Q: What does DFT (LDA) give for SrGe2 in I4/mmm?
A: The electronic DOS in a window of about ±0.2 eV centered on the Fermi energy is 0.512 states/eV per atom and the mean Fermi velocity ⟨vF⟩ is 4.766 10⁵ m/s.

Q: What does DFT-PBEsol give for SnPbGe2 in P-4m2 (+1.5% [100] uniaxial strain)?
A: The electronic DOS in a window of about ±0.2 eV centered on the Fermi energy is 0.142 states/eV per atom.

Task: estimate the SCAN result for SnSi3Ge4 in P3m1.
Answer: electronic DOS in a window of about ±0.2 eV centered on the Fermi energy 0.059 states/eV per atom

Q: What does DFT-PBE give for TiPt2Pd in P4mm (at the lattice parameters of TiCo2Pd) (remark: doubtful)?
A: The electronic DOS in a window of about ±0.2 eV centered on the Fermi energy is 0.971 states/eV per atom and the largest on-site spin moment is 0.204 μB.

Task: estimate the DFT-PBE result for MgAg2In in Fm-3m.
Answer: electronic DOS in a window of about ±0.2 eV centered on the Fermi energy 0.209 states/eV per atom and mean Fermi velocity ⟨vF⟩ 14.26 10⁵ m/s

Task: estimate the DFT (r2SCAN) result for YTaReZn in F-43m (at the lattice parameters of ScTaReZn).
Answer: electronic DOS in a window of about ±0.2 eV centered on the Fermi energy 0.628 states/eV per atom and mean Fermi velocity ⟨vF⟩ 3.787 10⁵ m/s

Task: estimate the DFT (r2SCAN) result for PtPdGeSi in P2_1/m (-0.5% (100) biaxial strain).
Answer: electronic DOS in a window of about ±0.2 eV centered on the Fermi energy 0.250 states/eV per atom, strain energy 0.604 meV per atom and mean in-plane normal stress in the tension-positive convention -1.174 GPa

Task: estimate the PBE+D3 result for Al in Fm-3m (at 3 GPa).
Answer: electronic DOS in a window of about ±0.2 eV centered on the Fermi energy 0.359 states/eV per atom and mean Fermi velocity ⟨vF⟩ 14.99 10⁵ m/s

Task: estimate the DFT-PBEsol result for LuPdGa2 in Cmmm.
Answer: electronic DOS in a window of about ±0.2 eV centered on the Fermi energy 0.507 states/eV per atom

Task: estimate the SCAN result for Au in Fm-3m.
Answer: electronic DOS in a window of about ±0.2 eV centered on the Fermi energy 0.275 states/eV per atom and mean Fermi velocity ⟨vF⟩ 13.96 10⁵ m/s

Q: What does LAK give for PtTl4 in Im-3m (at 1 gigapascals)?
A: The electronic DOS in a window of about ±0.2 eV centered on the Fermi energy is 0.609 states/eV per atom.

Q: What does DFT (LDA) give for CsCuCl3 in P63/mmc?
A: The electronic DOS in a window of about ±0.2 eV centered on the Fermi energy is 1.065 states/eV per atom.

Task: estimate the DFT-PBE result for CrMoN2 in Pmm2 (-0.5% (001) biaxial strain).
Answer: electronic DOS in a window of about ±0.2 eV centered on the Fermi energy 0.646 states/eV per atom, mean Fermi velocity ⟨vF⟩ 3.382 10⁵ m/s, strain energy 1.195 meV per atom and mean in-plane normal stress in the tension-positive convention -4.003 GPa

Task: estimate the DFT-PBEsol result for PbSiGe2 in P3m1 (-2.4% [1-100] uniaxial strain) (remark: doubtful: the k-mesh, or the interpolation on it, may be too coarse).
Answer: electronic DOS in a window of about ±0.2 eV centered on the Fermi energy 0.146 states/eV per atom

Task: estimate the DFT-PBE result for AgAu2In3 in P3m1.
Answer: electronic DOS in a window of about ±0.2 eV centered on the Fermi energy 0.428 states/eV per atom

Task: estimate the DFT (r2SCAN) result for cubic Laves phase SrPd2 (at the lattice parameters of SrRh2).
Answer: electronic DOS in a window of about ±0.2 eV centered on the Fermi energy 0.366 states/eV per atom

Q: What does DFT-PBE give for BiP (bismuth monophosphide) in P-6m2?
A: The electronic DOS in a window of about ±0.2 eV centered on the Fermi energy is 0.478 states/eV per atom and the relative energy vs. the R3m polymorph is 210.7 meV per atom.

Q: What does DFT-PBE give for rock-salt TiN in Fm-3m?
A: The electronic DOS in a window of about ±0.2 eV centered on the Fermi energy is 0.421 states/eV per atom and the mean Fermi velocity ⟨vF⟩ is 7.083 10⁵ m/s.

Q: What does DFT (r2SCAN) give for Al2PAs in R-3m?
A: The electronic DOS in a window of about ±0.2 eV centered on the Fermi energy is 0.279 states/eV per atom and the mean Fermi velocity ⟨vF⟩ is 7.088 10⁵ m/s.

Q: What does DFT-PBEsol give for antiperovskite Fe3AlC (-2.25% equibiaxial strain in (110), other strain components zero)?
A: The electronic DOS in a window of about ±0.2 eV centered on the Fermi energy is 1.091 states/eV per atom, the spin polarisation near the Fermi level is -46.20 %, the largest on-site spin moment is 0.487 μB and the mean in-plane normal stress in the tension-positive convention is -11.65 GPa.

Task: estimate the PW91 result for BeCdNF in P3m1 (at 5 gigapascals).
Answer: electronic DOS in a window of about ±0.2 eV centered on the Fermi energy 0.181 states/eV per atom

Task: estimate the DFT-PBEsol result for Cr3Si-type triniobium aluminide.
Answer: electronic DOS in a window of about ±0.2 eV centered on the Fermi energy 1.523 states/eV per atom

Q: What does DFT-PBE give for PtNi3GeSi3 in Pm (+4.5% biaxial strain in the (010) plane)?
A: The electronic DOS in a window of about ±0.2 eV centered on the Fermi energy is 0.353 states/eV per atom.

Task: estimate the PW91 result for FeCo3PdNi3 in P-4m2 (+2.4% [001] uniaxial strain).
Answer: electronic DOS in a window of about ±0.2 eV centered on the Fermi energy 1.127 states/eV per atom, spin polarisation near the Fermi level -69.75 % and largest on-site spin moment 2.629 μB